Computed values

According to r2SCAN, SrAgCuSi2 (strontium silver copper silicide) [I-4m2, No. 119] has an electrical resistivity at 300 K of 11.8 μΩ-cm.

At the PBEsol level, Al3GaAs2PSb [Pm, No. 6] (-0.5% equibiaxial strain in (001)) (remark: without LO-TO splitting) shows an ω_max(Γ) of 406 cm^-1.

At the PBEsol level, intermetallic MnCoZn4 [P4/mmm, No. 123] shows a bulk modulus K of 126 GPa.

According to LDA, Hf2C (hafnium carbide) [Fd-3m, No. 227] (remark: doubtful: it includes the strain energy of another functional's geometry) has a formation energy from the elements of -0.75 eV atom⁻¹.

At the SevenNet-0 (machine-learned potential) level, intermetallic PtCdAg2 [P-6m2, No. 187] shows a formation energy from the elements of 0.04 eV atom⁻¹.

At the PBEsol level, intermetallic W3Cu2Al3 [P3m1, No. 156] (remark: without LO-TO splitting) shows an ω_max(Γ) of 359 cm^-1.

At the PBEsol level, Hf2TaVC4 [I4/mmm] shows a bulk modulus K of 280 GPa.

According to PET-MAD-S 1.6+D3(BJ) (machine-learned potential), Al2BP2As [P3m1, No. 156] (+1% equibiaxial strain in (0001)) has a volume per atom of 18.4 Å³/atom.

According to RS-DDH, CsAuCdSe2 [Cmme] (-0.75% biaxial strain in the (001) plane) has a theoretical direct band gap of 3.417 eV.

At the MACE-MPA-0 (machine-learned potential) level, intermetallic TiMn2Ga [Fm-3m, No. 225] (-1.2% equibiaxial strain in (001)) shows a lowest ω_opt(Γ) (< 0 if imaginary) of 197.2 cm^-1.

At the PBEsol level, beta-elemental tin (-1% equibiaxial strain in (110)) shows an electrical resistivity at 300 K of 9.1 μΩ-cm. Experimentally, unstrained Sn (body-centred tetragonal, I41/amd) has a resistivity of 11.4 μΩ cm.

At the r2SCAN level, Lu3CuSb2Te2 [P-4m2, No. 115] shows a lowest ω_opt(Γ) (< 0 if imaginary) of 19.15 cm^-1.